Calculated properties

crystal  space group  theory  result
EuVO3Cl  P21/c  r2SCAN  calculated band gap 0.00 eV
MgNiCo<sub>5</sub>O<sub>12</sub>  P1, No. 1  r2SCAN+U+rVV10  magnetic moment 0.00 μ_B/atom